DFT-r2SCAN gives Hf$_3$GeN (131) [Cmcm] a workfunction of 3.78 eV.
DFT-r2SCAN gives CeIrSi [P2$_1$3] (remark: the magnetic order is undecided) a net magnetic moment μ of 0.00 μ_B/atom.
DFT-r2SCAN gives Y$_2$AuS (111) [Cmcm] a workfunction of 3.06 eV.
DFT-r2SCAN gives NbRhP [Pnma] a crystallographic density D$_x$ of 8.85 g cm⁻³, an energy above the convex hull of competing phases of -60 meV atom⁻¹, an E$_{coh}$ of 6.06 eV/atom and a density of states at the Fermi level of 0.59 per eV per atom.
r2SCAN+rVV10 predicts that BaLa$_3$Se$_4$ [P6$_3$/mmc] has a cell volume per atom of 29.7 Å³/atom.
r2SCAN+rVV10 predicts that RuGa$_{15}$Bi$_8$P$_8$ (021) [C2] has an E$_{surf}$ of 0.73 J/m2.
r2SCAN+rVV10 gives ThBi [Fm$\bar{3}$m] a crystallographic density D$_x$ of 10.85 g cm⁻³, an energy above the convex hull of competing phases of 17 meV atom⁻¹, an E$_{coh}$ of 5.19 eV/atom and a density of states at the Fermi level of 0.80 per eV per atom.
r2SCAN+rVV10 gives CaGd$_2$Te$_4$ [P2/m] a crystallographic density D$_x$ of 5.91 g cm⁻³, an energy above the convex hull of competing phases of 20 meV atom⁻¹ and an E$_{coh}$ of 4.68 eV/atom.